Calculated properties

HfTiAl (P63/mmc); DFT-r2SCAN; density ρ: 7.76 g/cm3; ΔE vs. competing phases: 19 meV per atom; cohesive energy: 5.24 eV/atom; total density of states (TDOS) at E_F: 0.86 per eV per atom
Hf4NiGa (P4/mcc), (3 3 2) face, without spin polarization; DFT-PBEsol; surface energy: 2.08 J/m2